harmonic transition-state theory on r²SCAN+rVV10//rev-vdW-DF2 gives the reaction Si2H6* + Cl* → SiH3SiH2* + HCl* on Ni/Si-terminated NiSi(111) precovered with 6.9 Cl per nm² (1.16 nm² surface supercell) (remark: the same calculation in rev-vdW-DF2 missed its lab check on clean surfaces' barriers; the surface itself rearranges) a log10 of the reverse rate constant in s⁻¹ at 300 °C, per site at unit coverages of 4.0.